First-principles data

the gas-phase reaction Al(iPr)3 + H2O → Al(iPr)2(OH) + C3H8 by CCSD(T)//PBE0-D3(BJ) (remark: not checked against measurements) => ΔH_rxn at 298 K -162.6 kJ mol⁻¹
the gas-phase reaction Ge(dmap)2 + H2O → Ge(OH)(dmap) + Hdmap, dmap: 1-dimethylamino-2-propoxo by CCSD(T)//PBE0-D3(BJ) (remark: not checked against measurements) => ΔH_rxn at 298 K 27.7 kJ mol⁻¹